First-principles data

PBEsol gives KLaCrO3 [C2] a minimum first-shell distance around Cr of 1.926 Å and a maximum distance from Cr to its first-shell neighbors of 2.004 Å.
LDA predicts that Cr5Te8 [C2/m] has a minimum first-shell distance around Cr of 2.616 Å and a maximum distance from Cr to its first-shell neighbors of 2.756 Å.